Calculated properties

## BiGe2Te4 (Cmcm)
r2SCAN+rVV10 results
PDOS(EF) of bismuth 6s orbitals per eV per atom of Bi: 0.021
PDOS(EF) of bismuth 6p orbitals per eV per atom of Bi: 0.27
PDOS(EF) of germanium 4s orbitals per eV per atom of Ge: 0.30
PDOS(EF) of germanium 4p orbitals per eV per atom of Ge: 0.13
PDOS(EF) of tellurium 5s orbitals per eV per atom of Te: 0.015
PDOS(EF) of tellurium 5p orbitals per eV per atom of Te: 0.66